Computed values

r2SCAN+rVV10 run on RuWO5 in Amm2 finished: DOS within ~0.2 eV of EF = 0.239 states/eV per atom